Simulation summary

ωB97M-V//ωB97X-D3(BJ) predicts that the gas-phase dissociative electron attachment e⁻ + GaMe2(hfac) → GaMe(hfac)⁻ + CH3 (hfac: hexafluoroacetylacetonato) (remark: not checked against measurements; a ground state's spin is unsure) has a thermochemical onset at 0 K of 1.41 eV.
HSE06-D3(BJ)//r2SCAN+rVV10 predicts that the reaction Ca* + 2 F* + SiBr4(g) → Ca vacancy + CaFBr(g) + SiFBr3(g) at a top Ca atom (originally bonded to 7 F) on CaF2(111) (1.52 nm² cell) (remark: r2SCAN+rVV10 missed its lab check on which materials etch) has a net reaction energy per atom removed of 5.59 eV.
LC-ωPBE-D3(BJ)/SMD//B3LYP-D4 with no outer waters gives the aqueous conversion of [Sn(HO2)(OH)3(H2O)2] (octahedral, singlet, ligand bound by 1 O, protonated at O) to [Sn(HO2)(OH)3(H2O)] (trigonal bipyramidal, singlet, ligand bound by 1 O, protonated at O) (balanced by liquid water; ligand, in any protonation state: peroxide) (remark: not checked against measurements) a Gibbs energy change under standard-state conditions at 25 °C of 4.6 kJ mol⁻¹.
r²SCAN gives an O atom (bonded to 1 In and 2 Ga; 2.11 Å from the defect) at interstitial H (charge -1; as a hydroxyl; nearest metals Zn at 2.5 Å, Ga at 2.5 Å, In at 2.7 Å, Ga at 2.8 Å and Ga at 2.8 Å) in amorphous In-Ga-Zn oxide (In:Ga:Zn = 2:2:1) (remark: such values missed their lab check; a learned potential made the glass; metals trap two of the electrons, and in HSE06 such forms are almost never as stable as charge +1) a ¹⁷O NMR quadrupolar coupling parameter C_Q of 4.25 MHz and an EFG tensor asymmetry of 0.83.
ωB97M-V/SMD//B3LYP-D4 with no outer waters gives [Mn(NH₃)₂(H₂O)₄]²⁺(aq) (high-spin octahedral, S = 5/2) an orbital energy of the HOMO of -9.191 eV, a lowest virtual orbital energy εL (possibly a diffuse state) of 0.386 eV, a continuum solvation energy of -848.8 kJ mol⁻¹ and a dipole moment μ about the centre of mass of 2.61 D.
scalar-relativistic r2SCAN predicts that a free pair of neutral helium and lanthanum atoms (state: lowest found, ratio: interaction energy / unscreened nuclear repulsion energy) (remark: not checked against measurements; r2SCAN's free La atom has a configuration that isn't the lowest in CCSD(T)) has a screening function at r = 1.2 Å of 0.0102, a screening function at r = 1.3 Å of 0.00771, a screening function at r = 1.4 Å of 0.00577, a screening function at r = 1.5 Å of 0.00426, a screening function at r = 1.6 Å of 0.00310 and a screening function at r = 1.8 Å of 0.00159.
r²SCAN gives an O atom (bonded to 1 In, 1 Ga and 2 Zn; 3.72 Å from the defect) at interstitial H (charge -1; as H on metal; nearest metals Ga at 1.6 Å, Ga at 2.6 Å, In at 2.7 Å, Zn at 2.9 Å and Ga at 3.0 Å) in amorphous InGaZnO₄ (remark: not checked against measurements; a learned potential made the glass; usually not the lowest form at this charge; without the cell's charged background, about 0.2 eV higher per unit of positive charge; with the core hole its sign may differ) an initial-state contribution to the O 1s binding energy shift from the average over O atoms in the defect-free film of 0.20 eV and an initial-state ΔBE(O 1s) vs. the same atom without the defect of -0.03 eV.
r2SCAN+rVV10 predicts that the reaction O-H* + RuCp2 → O-Ru(C5H5)* + CpH (RuCp2 = bis(cyclopentadienyl)ruthenium) on amorphous Ta₂O₅ film surface with an areal OH density of 4.7/nm² (surface cell area 1.27 nm²) (remark: one patch of a glass that a learned potential made; the slab has a lower form) has a H–C separation at the saddle point for the bond that forms of 1.11 Å, a Ru–O separation at the saddle point for the bond that forms of 2.96 Å, an O–H separation at the saddle point for the bond that breaks of 2.07 Å, a smallest of the 5 scissile ruthenium–carbon bond distances at the transition state of 2.19 Å, a longest of the 5 scissile Ru–C bond lengths in the TS geometry of 2.43 Å and a TS imaginary frequency (lower bound) of 70 cm⁻¹.